## monoclinic Bi₄S₇Sn (Cm), in the unit cell of GeBi₄S₇
hybrid DFT (HSE06) results
theoretical smallest valence-to-conduction band gap at the same k-point: 0.726 eV

## orthorhombic ordered Mg₀.₂Hg₀.₄Zn₀.₄Te (C222₁)
hybrid DFT (HSE06) results
theoretical smallest valence-to-conduction band gap at the same k-point: 1.160 eV

## ZnWO4 (P2/c), at 10 GPa
DSH results
theoretical smallest valence-to-conduction band gap at the same k-point: 5.270 eV

## pre-perovskite PTO (I4/m)
DFT (r2SCAN) results
theoretical smallest valence-to-conduction band gap at the same k-point: 2.619 eV